{"formula": "Ti₂SiGe", "sg": "Pmc2₁, #26", "xc": "r2SCAN", "calculated energy band gap [eV]": 0.0}
{"formula": "HfSn₂NbS₈", "sg": "C2/m, #12", "xc": "rMS-RPBEl", "average DOS within approximately ±0.4 eV of the Fermi level [states/eV per atom]": 0.276}